At the r2SCAN+rVV10 level, tetragonal LiAg$_{2}$VS$_{4}$ (lithium silver vanadium sulfide) [#82] shows a formation energy of -0.72 eV per atom.